First-principles data

crystal & symmetry & case & method & remark & result \\
\hline
BiAu2Pt2Ba2AsSb2 & Pm & - & r²SCAN & - & lattice constant a 4.875 Å; length of lattice vector b 4.812 Å; lattice parameter c 10.73 Å; D_calc 10.47 g/cm³; average nearest-neighbor distance 2.811 Å; conventional-cell β 90.47 deg \\
MnCrVGe & F-43m & -3.6% strain along the [110] axis, no transverse cell relaxation & WC & doubtful: differences from other cells or methods may come from unequal k-meshes, smearings or other settings & magnetic moment 0.42 μB/atom \\
IrLiSe2 & P-3m1 & pressurized to 4 GPa & r²SCAN & - & calculated smallest direct gap 1.194 eV \\
Al4Se4TeS & Pmm2 & +3% biaxial strain in the (100) plane & HLE17 & - & calculated Eg 2.56 eV \\
VRb3SeTe3 & R3m & - & PBEsol & - & directionally averaged hole effective mass (harmonic mean) 0.726 m_0; elastic constant C11 15.95 GPa; elastic constant C12 10.80 GPa; elastic constant C13 9.85 GPa; elastic constant C33 24.28 GPa \\
Ca2Sr2Sb2Se & I4/mmm & at the lattice parameters of Ba2Ca2Sb2Se & PBEsol & - & directionally averaged hole effective mass (harmonic mean) 0.312 m_0 \\
PtIrBaSe6 & P312 & - & PBEsol & - & electronic density of states near the Fermi level (within about 0.2 eV) 0.787 states/eV per atom \\
Al3Ga4As7 & R3 & - & r²SCAN & - & lattice constant a 10.61 Å; lattice parameter c 9.826 Å; D_calc 4.596 g/cm³; average nearest-neighbor distance 2.455 Å \\